Computed values

GaAl6NAs6 (Cm) / PBEsol / E_f -0.4 eV per atom
MgTaCo4Ga2 (P4/mmm) / PBEsol+SOC / magnetic moment per atom 0.1 μ_B/atom
orthorhombic strontium nickel oxide (Sr3Ni2O5) (Cmmm, #65) / r2SCAN / a 3.821 angstrom / b 20.65 angstrom / cell length c 3.446 angstrom / ρ 5.620 g/cm³ / average nearest-neighbor distance ⟨d_NN⟩ 2.089 angstrom
tetragonal FSTb (P4/nmm, #129) / MS-B86bl (remark: doubtful: it includes the strain energy of another functional's geometry) / E_f -2.8 eV per atom